Calculations on Ag$_8$Ta (space group I4/mmm) with PBEsol yield a formation energy of 0.23 eV per atom.
Calculations on AgCs$_3$O (space group P6$_3$/mmc) with r2SCAN yield a formation energy of -0.69 eV per atom.
With HSE06+D3(BJ), we obtain for AgNb$_2$F$_{12}$ (space group P-1) (remark: doubtful: it includes the strain energy of another functional's geometry) a formation energy of -2.69 eV per atom.
With HSE06, we obtain for MoNb$_2$ (space group I4/mmm) (remark: doubtful: it includes the strain energy of another functional's geometry) a formation energy of -0.11 eV per atom.